{"formula": "interstitial O at the (8 9̄ 1 5)/(4 3̄ 1̄ 1̄5) asymmetric grain boundary (86°) of hcp Ru", "case": "site ranked 11 of 143 by stability with a machine-learned interatomic potential (1 = most stable), 0.97 solute atoms/nm²", "xc": "LAK + Landauer transport", "remark": "the same calculation in r2SCAN missed its lab check on pure metals' clean boundaries", "specific resistance added to the clean boundary's [fΩ m²]": -0.009, "specific resistance [fΩ m²]": 0.813, "mean electron reflection probability (incident from the (8 -9 1 5) grain) [%]": 54.2, "mean electron reflection probability (incident from the (4 -3 -1 -15) grain) [%]": 60.2, "Landauer conductance per area [×10¹⁵ S/m²]": 0.7037}
{"formula": "α-cristobalite SiO2(101) with 4.9 single silanols per nm²", "case": "reaction O-H* + AlMe3 → O-AlMe2* + CH4 (first ligand exchange), 1.63 nm² cell", "xc": "transition-state theory on RPBE//r2SCAN+rVV10", "remark": "r2SCAN+rVV10 missed its lab check on barriers", "log10 of the rate of crossing the barrier in s⁻¹ (from the gas at 1 Torr, per free site, 200 °C)": -2.3, "log10 of the rate of crossing the barrier in s⁻¹ (from the gas at 1 Torr, per free site, 300 °C)": -1.9, "log10 of the rate of crossing the barrier in s⁻¹ (from the gas at 1 Torr, per free site, 400 °C)": -1.7, "log10 of the rate constant of crossing the barrier in s⁻¹ (from the adsorbed state, 100 °C)": 8.8, "log10 of the rate constant of crossing the barrier in s⁻¹ (from the adsorbed state, 200 °C)": 9.7}
{"formula": "β-phase Si₃N₄ (0001) surface with areal densities of 6.0 NH₂/nm² and 6.0 NH/nm²", "case": "band of the antisymmetric N-H stretch of weakly hydrogen-bonded NH2 bonded to Si (7 modes per cell) at the reacting site before the step N-H* + MoF6 → N-MoF5* + HF, 1.5 nm² surface cell", "xc": "rev-vdW-DF2", "remark": "such values missed their lab check in r2SCAN+rVV10", "harmonic wavenumber (intensity-weighted mean) [cm-1]": 3491}
{"formula": "bare wurtzite ZnO(10-10)", "case": "ordered monolayer of the phosphonic acid C8H19O3P (R-PO(OH)2 → RPO3H* + H*, R = octyl, H* on a surface anion)", "xc": "BEEF-vdW on rev-vdW-DF2 geometries", "remark": "this kind of calculation missed its lab check; at one density or more, a proton has passed between the heads, so the equation gives their average form; at one density or more, protons moved, so the layer isn't quite the equation's product", "packing density with the lowest energy per molecule (out of 2.39, 2.98 and 3.98) [molecules/nm²]": 2.98}